First-principles data

| Formula | Space group | Case | Method | Remark | Static dielectric constant ε0 |
|---|---|---|---|---|---|
| Ga4AlP4As | Imm2, No. 44 | -1.6% biaxial strain in the (010) plane | DFT-PBEsol | doubtful | 12 |
| wurtz-stannite Cu2CdSiS4 | - | at 10 GPa | DFT-PBEsol | - | 10 |
| Sc2SrSnO6 | R3, No. 146 | - | DFT-PBEsol | - | 16 |
| Ga3Al2N5 | Imm2, No. 44 | - | DFT-r2SCAN | - | 9 |
| KBrCl2 | R-3m | - | DFT-r2SCAN | - | 12 |
| BaZnOSe | P63mc, No. 186 | - | DFT-PBEsol | - | 12 |
| Rb2PdS2 | Immm, No. 71 | +1% uniaxial strain along [100], other dimensions held | DFT-r2SCAN | - | 9 |
| TaNO | I41md | -1.5% biaxial strain in the (001) plane | DFT-r2SCAN | - | 28 |
| NaTlSe2S | Cm | - | DFT-PBEsol | doubtful | 22 |
| AlPS2TeSe | P1, No. 1 | 2 + 2 superlattice | DFT-PBEsol | doubtful | 11 |
| MgBeSe2 | I-42d, No. 122 | - | DFT-PBEsol | - | 8 |
| GeSe2O6 | P21/c, No. 14 | +1% biaxial strain in the (100) plane, other dimensions held | DFT-r2SCAN | - | 7 |
| RbKMgCl4 | I4mm | - | DFT-r2SCAN | - | 8 |
| K2GaF5 | P4/mmm, No. 123 | - | SG4 | - | 8 |
| In3AlP3As | Amm2, No. 38 | - | DFT-PBEsol | doubtful | 14 |
| Rb3YI6 | R-3, No. 148 | - | DFT-r2SCAN | - | 6 |
| CsKRb2Li4Te4 | I4mm, No. 107 | +1.5% biaxial strain in the (001) plane, other dimensions held | DFT-r2SCAN | - | 9 |
| CsTaTeO6 | P312, No. 149 | - | DFT-PBEsol | - | 9 |
| ZnCdS2 | P-4m2, No. 115 | - | DFT-PBEsol | - | 10 |
| scandium orthovanadate | P2/c, No. 13 | -2.4% uniaxial strain along [010] | DFT-r2SCAN | doubtful: two programs disagree under PBEsol | 29 |
| CdB2O4 | Cccm | - | DFT-r2SCAN | - | 10 |
| Ra4SbP3H4 | R3m, No. 160 | - | DFT-PBEsol | doubtful | 18 |
| monoclinic strontium acetylide | - | - | DFT-PBEsol | - | 9 |
| RbMgSbCl6 | P312, No. 149 | - | DFT-r2SCAN | - | 9 |